Simulation summary

* MgZn3S2Se2 in P3m1: GGA-PBEsol length of lattice vector a 3.924 Å, lattice parameter c 12.97 Å, volumetric mass density 4.249 g/cm3, ⟨d$_{NN}$⟩ 2.391 Å, minimum first-shell distance around S 2.328 Å, longest S bond length in the first coordination shell 2.451 Å